First-principles data

ωB97M-V//ωB97X-D3(BJ) gives gaseous Mo(CO)4(PMe3) (name: tetracarbonyl(trimethylphosphine)molybdenum) (remark: not checked against measurements) a vertical ionization energy of 7.31 eV, a vertical electron affinity of 1.09 eV, an adiabatic electron affinity of 1.26 eV and an anion vertical detachment energy of 1.58 eV. PBE0-D3(BJ)//ωB97X-D3(BJ) predicts that gaseous CoHF2 (name: difluorohydridocobalt) (remark: not checked against measurements) has a vertical ionization energy of 11.08 eV, an adiabatic ionization energy (the cation is rearranged) of 8.00 eV, a vertical electron affinity of 1.89 eV and an adiabatic electron affinity of 2.86 eV. PBE0-D3(BJ)//ωB97X-D3(BJ) gives gaseous AlMe2(CH2SiMe3) (name: dimethyl(trimethylsilylmethyl)aluminium) a vertical ionization energy of 8.75 eV and an adiabatic ionization energy of 8.00 eV. CCSD(T)//ωB97X-D3(BJ) gives gaseous Pd(allyl)(OH) (name: (allyl)(hydroxo)palladium) (remark: not checked against measurements) a vertical ionization energy of 8.69 eV, an adiabatic ionization energy of 8.47 eV, a vertical electron affinity of 0.42 eV, an adiabatic electron affinity of 0.90 eV and an anion vertical detachment energy of 1.21 eV. r2SCAN-D4//ωB97X-D3(BJ) predicts that gaseous SiBr(OMe)2 (name: bromodimethoxosilicon) (remark: not checked against measurements) has a vertical ionization energy of 8.04 eV, an adiabatic ionization energy of 6.76 eV, a vertical electron affinity of 0.93 eV, an adiabatic electron affinity of 1.97 eV and an anion vertical detachment energy of 2.86 eV. CCSD(T)//ωB97X-D3(BJ) gives gaseous ZnMe(OMe) (name: methoxo(methyl)zinc) (remark: not checked against measurements) a vertical ionization energy of 9.61 eV and an adiabatic ionization energy of 9.24 eV. B2GP-PLYP-D3(BJ)//ωB97X-D3(BJ) gives gaseous SbF2Cl (name: chlorodifluoroantimony) (remark: not checked against measurements) a vertical ionization energy of 11.54 eV, an adiabatic ionization energy of 11.25 eV, a vertical electron affinity of 0.17 eV, an adiabatic electron affinity of 1.41 eV and an anion vertical detachment energy of 3.22 eV. r2SCAN-D4//ωB97X-D3(BJ) predicts that gaseous SnMe3(OSiMe3) (name: trimethyl(trimethylsiloxo)tin) (remark: not checked against measurements) has a vertical ionization energy of 8.61 eV and an adiabatic ionization energy of 8.32 eV. PBE0-D3(BJ)//ωB97X-D3(BJ) predicts that gaseous Ga(NEt2)2 (name: bis(diethylamido)gallium) (remark: not checked against measurements) has a vertical ionization energy of 6.61 eV, an adiabatic ionization energy of 5.59 eV, a vertical electron affinity of 0.84 eV, an adiabatic electron affinity of 1.50 eV and an anion vertical detachment energy of 1.79 eV. PBE0-D3(BJ)//ωB97X-D3(BJ) predicts that gaseous P(iPr)Cl2 (name: dichloro(isopropyl)phosphine) has a vertical ionization energy of 9.20 eV. r2SCAN-D4//ωB97X-D3(BJ) predicts that gaseous NiCl2(NMe3) (name: dichloro(trimethylamine)nickel) (remark: not checked against measurements) has a vertical ionization energy of 8.93 eV, an adiabatic ionization energy (the cation is in loosely held pieces) of 8.56 eV, a vertical electron affinity of 1.62 eV, an adiabatic electron affinity of 1.73 eV and an anion vertical detachment energy of 1.92 eV. B2GP-PLYP-D3(BJ)//ωB97X-D3(BJ) predicts that gaseous Re(OH) (name: hydroxorhenium) (remark: not checked against measurements) has a vertical ionization energy of 7.85 eV, an adiabatic ionization energy of 7.80 eV, a vertical electron affinity of 0.48 eV, an adiabatic electron affinity of 0.68 eV and an anion vertical detachment energy of 1.05 eV. B2GP-PLYP-D3(BJ)//ωB97X-D3(BJ) gives gaseous GaHF2 (name: difluorohydridogallium) a vertical ionization energy of 13.33 eV. PBE0-D3(BJ)//ωB97X-D3(BJ) predicts that gaseous TiOF (name: fluorooxotitanium) (remark: not checked against measurements) has a vertical ionization energy of 8.63 eV, an adiabatic ionization energy of 7.89 eV and a vertical electron affinity of 1.37 eV. ωB97M-V//ωB97X-D3(BJ) gives gaseous IrI4 (name: iridium tetraiodide) (remark: not checked against measurements; spin-contaminated) a vertical ionization energy of 8.45 eV. B2GP-PLYP-D3(BJ)//ωB97X-D3(BJ) gives gaseous CClI (name: chloroiodomethylene) a vertical ionization energy of 9.14 eV and an adiabatic ionization energy of 8.43 eV.